Computed values

[Boltzmann equation in the hybrid HSE06, with Pt's mass set to 69.7] monoclinic Ga2Pt2O7 [C2/m], temperature: 300, mass of: Pt, mass: 69.7: share of the lattice thermal conductivity that is tunnelling between modes at 300 K by the Boltzmann equation in HSE06, with one element's mass changed = 1.68 %, share of the heat-carrying phonons' scattering that is by four-phonon collisions at 300 K by the Boltzmann equation in HSE06, with one element's mass changed = 5.3 %, free path beyond which half of the heat is carried at 300 K by the Boltzmann equation in HSE06, with one element's mass changed = 62.7 nm, lattice thermal conductivity along a at 300 K by the Boltzmann equation in HSE06, with one element's mass changed = 4.61 W/(m K), lattice thermal conductivity along b at 300 K by the Boltzmann equation in HSE06, with one element's mass changed = 42.42 W/(m K), lattice thermal conductivity along c at 300 K by the Boltzmann equation in HSE06, with one element's mass changed = 15.63 W/(m K)